Simulation summary

With RPBE//rev-vdW-DF2, we obtain for NiAl(110) (Al/Ni termination) with an N,N'-dimethylacetamidinate adlayer (1.64 nm² cell, Me-amd: N,N'-dimethylacetamidinate) (remark: not checked against measurements) a mean formation energy per adsorbate at 0.6 per nm², referenced to CH4(g), NH3(g) and H2(g) of 5.04 eV, a mean formation energy per adsorbate at 1.2 per nm², referenced to CH4(g), NH3(g) and H2(g) of 5.17 eV, a mean formation energy per adsorbate at 1.8 per nm², referenced to CH4(g), NH3(g) and H2(g) of 5.21 eV, a mean formation energy per adsorbate at 2.4 per nm², referenced to CH4(g), NH3(g) and H2(g) of 5.25 eV, a mean formation energy per adsorbate at 3.0 per nm², referenced to CH4(g), NH3(g) and H2(g) of 5.45 eV and a mean formation energy per adsorbate at 3.7 per nm², referenced to CH4(g), NH3(g) and H2(g) of 5.84 eV.

Calculations on surface-bound BH on the (110) facet of molybdenum (1.12 nm² cell) with optB88-vdW//rev-vdW-DF2 (remark: lies above a mixture of thinner and denser layers in rev-vdW-DF2) yield an average formation energy per adsorbate at a coverage of 2.7 nm⁻², relative to gas-phase BH3 and H2 of -1.79 eV and an average formation energy per adsorbate at a coverage of 15.2 nm⁻², relative to gas-phase BH3 and H2 of -1.65 eV.

With r2SCAN+rVV10//rev-vdW-DF2, we obtain for an adlayer of atomic N on Al-terminated D023-ZrAl3(110) (1.47 nm² cell) (remark: not checked against measurements; the surface itself rearranges; lies above a mixture of thinner and denser layers in rev-vdW-DF2) an adlayer formation energy per adsorbate at 4.1/nm², with gas-phase N2 as the reference state of -1.35 eV and an adlayer formation energy per adsorbate at 6.1/nm², with gas-phase N2 as the reference state of -1.29 eV.

Calculations on NH* on Si-terminated IrSi(011) (axis setting b < a < c) (1.57 nm² cell) with optB88-vdW//rev-vdW-DF2 (remark: not checked against measurements; the surface itself rearranges; lies above a mixture of thinner and denser layers in rev-vdW-DF2) yield an average formation energy per adsorbate at a coverage of 12.7 nm⁻², relative to gas-phase NH3 and H2 of 0.34 eV, an average formation energy per adsorbate at a coverage of 14.0 nm⁻², relative to gas-phase NH3 and H2 of 0.46 eV and an average formation energy per adsorbate at a coverage of 14.6 nm⁻², relative to gas-phase NH3 and H2 of 0.54 eV.

Calculations on C5H5 adsorbed on the Ni/Si-terminated NiSi(111) surface (1.54 nm² cell) with optB88-vdW//rev-vdW-DF2 (remark: not checked against measurements; a forced packing, past saturation) yield an average formation energy per adsorbate at a coverage of 4.5 nm⁻², relative to gas-phase CH4 and H2 of 5.35 eV and an average formation energy per adsorbate at a coverage of 5.2 nm⁻², relative to gas-phase CH4 and H2 of 5.71 eV.

With optB88-vdW//rev-vdW-DF2, we obtain for an adlayer of TiCp on Al-terminated γ-TiAl(110) (1.83 nm² cell) (remark: not checked against measurements; the program warned about an electronic state) a mean formation energy per adsorbate at 0.5 per nm², against Ti(s), CH4(g) and H2(g) of 3.74 eV, a mean formation energy per adsorbate at 1.1 per nm², against Ti(s), CH4(g) and H2(g) of 3.71 eV, a mean formation energy per adsorbate at 1.6 per nm², against Ti(s), CH4(g) and H2(g) of 3.70 eV, a mean formation energy per adsorbate at 2.2 per nm², against Ti(s), CH4(g) and H2(g) of 3.68 eV, a mean formation energy per adsorbate at 3.3 per nm², against Ti(s), CH4(g) and H2(g) of 3.87 eV and a mean formation energy per adsorbate at 3.8 per nm², against Ti(s), CH4(g) and H2(g) of 3.95 eV.

Calculations on atomic H adlayer on Si/Ti-terminated Ti5Si3(0001) (1.44 nm² cell) with RPBE//rev-vdW-DF2 (remark: not checked against measurements; lies above a mixture of thinner and denser layers in rev-vdW-DF2; its magnetic state may differ from rev-vdW-DF2's; the program warned about an electronic state) yield an adlayer formation energy per adsorbate at 10.4/nm², with gas-phase H2 as the reference state of -0.31 eV and an adlayer formation energy per adsorbate at 16.7/nm², with gas-phase H2 as the reference state of -0.17 eV.

With rev-vdW-DF2, we obtain for O-covered Cu(111) surface (atomic O adlayer) (0.9 nm² cell) (remark: the surface itself rearranges; at best metastable in rev-vdW-DF2; may be far too high, as forms that rebuild the surface were set aside) an adlayer formation energy per adsorbate at 10.0/nm², with gas-phase O2 as the reference state of -1.34 eV and an adlayer formation energy per adsorbate at 13.3/nm², with gas-phase O2 as the reference state of -0.55 eV.

With RPBE//rev-vdW-DF2, we obtain for an adlayer of NH on Si-terminated ZrSi2(021) (axes c < a < b) (0.92 nm² cell) (remark: not checked against measurements; the surface itself rearranges) an average formation energy per adsorbate at a coverage of 8.7 nm⁻², relative to gas-phase NH3 and H2 of -0.15 eV, an average formation energy per adsorbate at a coverage of 10.9 nm⁻², relative to gas-phase NH3 and H2 of -0.10 eV and an average formation energy per adsorbate at a coverage of 13.1 nm⁻², relative to gas-phase NH3 and H2 of 0.02 eV.

Calculations on SiH overlayer on CoSi(100) with both Co and Si exposed (1.17 nm² cell) with RPBE//rev-vdW-DF2 (remark: not checked against measurements) yield an average formation energy per adsorbate at a coverage of 0.9 nm⁻², relative to gas-phase SiH4 and H2 of -0.12 eV, an average formation energy per adsorbate at a coverage of 2.6 nm⁻², relative to gas-phase SiH4 and H2 of -0.43 eV, an average formation energy per adsorbate at a coverage of 5.1 nm⁻², relative to gas-phase SiH4 and H2 of -0.42 eV, an average formation energy per adsorbate at a coverage of 7.7 nm⁻², relative to gas-phase SiH4 and H2 of -0.38 eV, an average formation energy per adsorbate at a coverage of 10.2 nm⁻², relative to gas-phase SiH4 and H2 of -0.28 eV and an average formation energy per adsorbate at a coverage of 12.8 nm⁻², relative to gas-phase SiH4 and H2 of -0.12 eV.

Calculations on N(CH3)2 overlayer on Al3Sc(111) with both Al and Sc exposed (1.16 nm² cell) with optB88-vdW//rev-vdW-DF2 (remark: not checked against measurements; the surface itself rearranges) yield a mean formation energy per adsorbate at 6.0 per nm², referenced to CH4(g), NH3(g) and H2(g) of 1.44 eV.

With RPBE//rev-vdW-DF2, we obtain for an atomic bromine adsorbate layer on the Sc/Si-terminated ScSi(010) slab (bulk cell with c < a < b) (1.16 nm² cell) (remark: not checked against measurements; the program warned about an electronic state) an adlayer formation energy per adsorbate at 0.9/nm², with gas-phase Br2 as the reference state of -2.86 eV, an adlayer formation energy per adsorbate at 2.6/nm², with gas-phase Br2 as the reference state of -2.74 eV, an adlayer formation energy per adsorbate at 3.4/nm², with gas-phase Br2 as the reference state of -2.71 eV, an adlayer formation energy per adsorbate at 5.2/nm², with gas-phase Br2 as the reference state of -2.51 eV, an adlayer formation energy per adsorbate at 6.0/nm², with gas-phase Br2 as the reference state of -2.41 eV and an adlayer formation energy per adsorbate at 6.9/nm², with gas-phase Br2 as the reference state of -2.33 eV.